* tetragonal SrMoO4: r²SCAN NAC-corrected ω_max at Γ 918 cm-1
* pyrophanite (MnTiO3): B3LYP NAC-corrected ω_max at Γ 749 cm-1